DFT results

triclinic NiCa2Te4O10Cl2 in P-1, triclinic, neutral interstitial Cl (Cl_i), supercell size: 38 atoms, reference: pure elements; DFT (r2SCAN) (remark: doubtful: it includes the strain energy of another functional's geometry); defect formation enthalpy ΔH_f: 1.72 eV